{"compound": "amorphous In-Ga-Zn oxide (In:Ga:Zn = 2:1:1)", "system": "O atom (neighbours Ga at 1.82 Å (which has 4 O), Zn at 1.99 Å (4 O), In at 2.09 Å (5 O); 2.85 Å from the defect) at an O vacancy (charge +2; the missing O was bonded to 2 In and 1 Ga; nearest metals In at 2.2 Å, Ga at 2.9 Å, Zn at 3.2 Å, In at 3.4 Å and Ga at 3.8 Å)", "method": "HSE06 ΔSCF on r2SCAN geometries", "remark": "not checked against measurements; a learned potential made the glass; without the cell's charged background, about 0.2 eV higher per unit of positive charge", "oxygen 1s core-level binding energy minus its mean value in the film without defects [eV]": 0.28}
{"compound": "polar o-ZrO2 with 3.12% of the cations replaced by Mg and 1.56% of the O sites left vacant as compensation", "system": "in-plane lattice fixed to the polar phase's (111) plane at +3% biaxial strain, most stable orientation of this phase, one Zr31MgO63 special quasirandom structure", "method": "r2SCAN+rVV10", "remark": "not checked against measurements; the best-oriented polar phase is strongly distorted", "shortest pseudocubic lattice parameter [Å]": 5.125, "bpc (apc ≤ bpc ≤ cpc) [Å]": 5.131, "longest pseudocubic lattice parameter [Å]": 5.326}
{"compound": "reduced-density amorphous InGaZnO4 (ρ = 4.75 g cm⁻³)", "system": "O atom (bonded to 2 Ga and 1 Zn at 1.85 to 1.91 Å), quenched, defect-free, sample ID 2", "method": "HSE06 on r2SCAN geometries", "remark": "such values missed their lab check; a learned potential made the glass", "¹⁷O QCC (C_Q) [MHz]": 5.68}
{"compound": "clean AlN(10-10)", "system": "Cl atom (in AlCl2; bonded to Al) of reacted AlCl3 (split into AlCl2 (on Al and N) and Cl (on Al)), coverage 1.08 × 10¹⁴ cm⁻²", "method": "r2SCAN ΔSCF on r2SCAN+rVV10 geometries", "remark": "its lab check passed, but had no case like this; other products may be lower", "Cl 2p3/2 core-level binding energy (CLBE, from the surface's pre-adsorption vacuum level, aligned to one measured peak) [eV]": 204.77}